r2SCAN predicts that Ca2 Ge3 Mn1 Pt4 (P-4m2, no. 115) has a largest sphere-integrated spin magnetic moment of 3.93 Bohr magnetons. r2SCAN+rVV10 predicts that CuSBr (P-3m1) has an ε″ (interband, 3 eV) of 1.6 and an ε″ (interband, 5 eV) of 3.4. r2SCAN predicts that KH3PO3F (P21/c) has a B/G of 1.96, a longitudinal speed of sound of 3.54 km/s, a shear wave velocity of 1.95 km/s, a vm of 2.17 km/s, a Debye temperature θD of 280 K and a minimum lattice thermal conductivity κ_min of 0.78 W/(m·K). r2SCAN+rVV10 predicts that Ag1 B2 F8 (C2/m, no. 12) has a me* of 12.00 m_0. r2SCAN gives Al1 As3 Si1 (Pnma, no. 62) an elastic shear modulus of 53.7 GPa, a Young's modulus E of 130 GPa, a Poisson's ratio ν of 0.21, a ρ_calc of 4.56 g/cc, a bulk modulus (K) of 73.2 GPa and a universal anisotropy factor AU of 0.16. r2SCAN+rVV10 gives Cl5 I2 K2 Pu2 (I4/mmm, no. 139) a Pu–Cl nearest-neighbor distance of 2.74 angstrom, a Pu–I nearest-neighbor distance of 3.18 angstrom and a K–Cl nearest-neighbor distance of 3.42 angstrom. r2SCAN+rVV10 predicts that As6 Pa2 Rb3 U1 (C2/m, no. 12) has a magnetisation μ0M of 0.031 T. r2SCAN shifted to the HSE06 gap predicts that Cr1 H1 O2 Sr1 (P4/mmm, no. 123) has a calculated E_onset − Eg of 0.64 eV, a direct absorption edge (α = 10 μm⁻¹) of 3.38 eV, a 589 nm absorption coefficient due to k-conserving transitions of 0.00 per μm and a theoretical maximum power conversion efficiency of a 0.5 μm thick solar cell from direct absorption of 3.3 %. r2SCAN+rVV10 predicts that LiGeTe2 (P-1) has a mean Bader effective charge QB of Li of 0.90 e, a mean Bader effective charge QB of Ge of 0.34 e and a mean Bader effective charge QB of Te of -0.62 e. r2SCAN predicts that Ni1 Ru1 Sb4 (P2/m, no. 10) has an EFG tensor eigenvalue Vzz for Ni of 1.81 ×10²¹ V/m², a quadrupole asymmetry parameter for nickel of 0.55, a Ni quadrupolar coupling constant CQ (absolute value) of 7.10 MHz, a max. NQR freq. (Ni) of 3.72 MHz, an EFG tensor eigenvalue Vzz for Ru of 11.3 ×10²¹ V/m² and a quadrupole asymmetry parameter for ruthenium of 0.61. HSE06 gives Bi2 Cd1 O6 Pb1 (R3, no. 146) a calculated smallest direct band-gap energy Eg,dir of 3.04 eV, a calculated band gap with SOC of 2.87 eV and a calculated smallest same-k valence-to-conduction gap with SOC of 2.93 eV. r2SCAN gives As1 Co2 Hf4 P1 (Pm, no. 6) a perceptual lightness L* of 73, a CIE a* of 1, a CIELAB b* of 2 and a C* (CIELAB color) of 2. r2SCAN gives La4FeRu3As4O4 (P-42m) a Ru 4d orbital occupancy per atom of 7.4, an occupied Ru 4d band center relative to the Fermi level of -2.61 eV, an As 4s orbital occupancy per atom of 1.6, an occupied As 4s band center relative to the Fermi level of -11.77 eV, an As 4p orbital occupancy per atom of 3.5 and an occupied As 4p band center relative to the Fermi level of -3.96 eV. r2SCAN gives Ag5 Ca2 Mg5 (Pmmm, no. 47) an elastic constant C11 of 93.9 GPa, an elastic constant C12 of 37.3 GPa, an elastic constant C13 of 43.7 GPa, an elastic constant C22 of 69.6 GPa, an elastic constant C23 of 29.1 GPa and an elastic constant C33 of 76.9 GPa. r2SCAN+rVV10 gives S1 Ta2 Te3 (P-1, no. 2) a resistivity × MFP, worst axis of 69.5 ×10⁻¹⁶ Ω m². r2SCAN shifted to the HSE06 gap gives YTeO4F (C2/m) a refractive index n (λ → ∞) of 1.73, an optical dielectric constant of 3.01, a 589 nm refractive index of 1.76, an optical anisotropy Δn in the long-wavelength limit of 0.096, an optical birefringence at 589 nm of 0.105 and an Abbe number of 35.